First-principles data

formula, space group, system, theory, remark, surface formation energy [J/m^2]
platinum silicide (Pt₅Si₂), No. 139, "(001) surface, alternative termination", DFT (r2SCAN), -, 1.83
palladium thallium hydride (Pd₃TlH), No. 221, (111) surface, DFT (r2SCAN), -, 0.98
LiAc₄AsTe₄, No. 166, "(0001) surface, alternative termination", DFT (r2SCAN), -, 0.29
neodymium titanium oxide (Nd₄Ti₃O₁₂), No. 148, (01-12) surface, DFT (r2SCAN), -, 1.28
LaSI, No. 129, (102) surface, r2SCAN+D4, -, 0.45
PoOCl₂, No. 11, (001) surface, r2SCAN+rVV10, -, 0.09
antiperovskite Sr₃SnO, -, "(110) surface, alternative termination", DFT (PBE), -, 0.98
sodium niobium oxide (NaNbO₂), No. 194, "(0001) surface, alternative termination", DFT (r2SCAN), may be polar, 1.92
MgAgAs-type YAuPb, -, (110) surface, DFT (r2SCAN), -, 1.16
B2 TiZn, -, (210) surface, r2SCAN+rVV10, -, 2.45
cubic perovskite KPaO₃, -, (210) surface, DFT (r2SCAN), -, 1.15
Ni2HfGa, Fm-3m, "(111) surface, no spin", DFT (r2SCAN), -, 2.09
Mg-Au compound MgAu₉, No. 10, (110) surface, DFT (r2SCAN), -, 0.71
potassium thorium carbide (K₂ThC₆), No. 15, (11-1) surface, r2SCAN+rVV10, -, 0.33
thallium magnesium fluoride (TlMgF₃), No. 221, (210) surface, DFT (r2SCAN), -, 0.58
Zn(OH)2, P-3m1, (01-11) surface, r2SCAN+rVV10, -, 0.50